First-principles data

Q: What does r2SCAN ΔSCF on r2SCAN+rVV10 geometries give for a surface Zn atom (bonded to 3 O, and to O of the adsorbate; 1.4 Å below the adsorbate-free surface's top heavy atom) beside the adsorbed product of the step O-GaMe2* + H2O → O-GaMe(OH)* + CH4 (earlier: GaMe3 binds at O-H and loses Me as CH4) on hydroxyl-terminated wurtzite ZnO(0001) with bridging OH at a surface density of 5.6 nm⁻² (coverage 0.92 per nm²) (remark: its lab check passed, but had no case like this; the slab has an unscreened polarization field; the slab's own field lowers the top's lines by roughly 0.2 eV against the substrate's; the product may have lower forms)?
A: The core-level Zn 2p3/2 binding-energy shift (relative to the substrate's own line) is -0.04 eV and the initial-state part of the Zn 2p3/2 shift (relative to the substrate's own line) is -0.22 eV.

Task: estimate the DFT-r2SCAN result for an O vacancy in the interface region of SiO2 on relaxed Si0.5Ge0.5(001) (0.0 Å into the amorphous SiO2 from interface 1) (remark: one site in one model; one charge is only metastable; the same calculation in HSE06 missed its lab check).
Answer: transition level above valence band of Si0.5Ge0.5 (0/-1) 3.10 eV, transition level above valence band of Si0.5Ge0.5 (0/-2) 2.01 eV and transition level above valence band of Si0.5Ge0.5 (-1/-2) 0.92 eV

Task: estimate the HSE06-D3(BJ)//r2SCAN+rVV10 result for the reaction O-AlEt2* + H2O → O-AlEt(OH)* + C2H6 (co-reactant's ligand exchange; following O-H* + AlEt3 → O-AlEt2* + C2H6; the grafted Al is bonded to one O and one OH of the surface) on hydroxylated monoclinic HfO2(-111), with 2.3 terminal OH and 2.3 bridging OH per nm² (1.31 nm² cell).
Answer: calculated gap of the thin slab with its surface states (before the step) 4.73 eV, highest occupied level of the slab (before the step, relative to vacuum) -6.51 eV, lowest unoccupied level of the slab (before the step, relative to vacuum) -1.78 eV, calculated gap of the thin slab with its surface states (at the transition state) 5.28 eV, calculated gap of the thin slab with its surface states (after the step, with any gaseous product gone) 5.42 eV and highest occupied level of the slab (after the step, with any gaseous product gone, relative to vacuum) -7.07 eV

Task: estimate the PBE0-D3(BJ)//ωB97X-D3(BJ) result for the gas-phase dissociative ionization e⁻ + MgH(NMe2) → MgH + NMe2⁺ (rearranged) + 2 e⁻ (remark: not checked against measurements).
Answer: thermochemical threshold energy at 0 K 8.58 eV

Q: What does DFT-HSE06 give for the carbon–vacancy complex (C_{B}–Vac_{B}) in c-BN (charge -1, spin 1/2, about Cs symmetry, nucleus: N with 3 B at 1.51 to 1.52 Å, with the most spin)?
A: The isotropic ¹⁴N hyperfine coupling a is 55.2 MHz, the axial ¹⁴N hyperfine coupling b (A∥ = a + 2b) is 35.2 MHz, the quadrupole coupling eQVzz/h of ¹⁴N is 2.56 MHz, the field-gradient asymmetry η is 0.03, the net spin on the atom (in its Voronoi cell) is 0.661 electrons and the net s spin on the atom (in its PAW sphere) is 0.028 electrons.

Q: What does DFT-PBEsol give for the Br adatom on the (0001) surface of Ru (space group P6_3/mmc) (unreconstructed, with the A step (close-packed, with a square microfacet), on the vicinal (01-19) surface with terraces 10.5 Å wide on average, between A and B steps in turn, one Br per 8.1 Å of step, with Br at the step, in an hcp hollow, bonded to 2 Ru of the step's edge and 1 Ru of the terrace)?
A: The height above the unrelaxed step edge is 1.94 Å, the offset from the unrelaxed step edge towards the lower terrace is -0.61 Å and the shortest Br-Ru distance is 2.54 Å.

Task: estimate the DFT-r2SCAN result for a titanium vacancy defect in rutile (TiO2) (net spin 1 μB at charge -1 and 0 μB at charge -2, in a metastable form at charge -2) (remark: one charge is never the lowest (negative U); depends on the cell's size; from an extrapolated curve; such values missed their lab check).
Answer: relaxation energy (charge -1, from the geometry of charge -2) 1.21 eV and Huang Rhys factor (charge -1, from the geometry of charge -2) 33

Q: What does LAK on r2SCAN geometries give for an O atom (bonded to 1 Ga and 2 Zn; 3.95 Å from the defect) at interstitial H (charge +1; as a hydroxyl; nearest metals Ga at 2.3 Å, Zn at 2.6 Å, Zn at 2.6 Å, Ga at 3.1 Å and Zn at 3.1 Å) in Ga-Zn-O in the amorphous phase (Ga:Zn at. ratio 2:1) (remark: such values missed their lab check; a learned potential made the glass)?
A: The quadrupole coupling C_Q of ¹⁷O is 5.72 MHz.